compound; symmetry; system; functional; conduction band minimum below the vacuum level [eV]
BPSe4(100) surface; I-4, no. 82; 11.2 Å film; PBEsol; 4.2
CdHg2Zn2Se5(010) surface; Imm2, no. 44; 6.3 Å film; LDA; 4.4